With DFT-LDA, we obtain for Rh4Ru3 (C2/m) a density of states within about 0.2 eV of the Fermi level of 1.106 states/eV per atom.